Computed values

clean a-InGaZnO₄ slab, reacted MgCp2 (split into C5H5Mg (on O and Zn) and C5H5 (on In)), adsorbate coverage of 0.86 per nm² / r2SCAN on r2SCAN+rVV10 geometries (remark: one small patch, and a learned potential made the glass; other products may be lower) / shift of the vacuum level by the adsorbate (relative to the adsorbate-free surface) -0.42 eV
α-cristobalite SiO₂(101) with OSiMe3 and OH coverages of 2.4 and 2.4 nm⁻², intact adsorbed pyridine, adsorbate coverage of 0.61 per nm² / r2SCAN on r2SCAN+rVV10 geometries (remark: one of several forms of this termination) / shift of the vacuum level by the adsorbate (relative to the adsorbate-free surface) -0.54 eV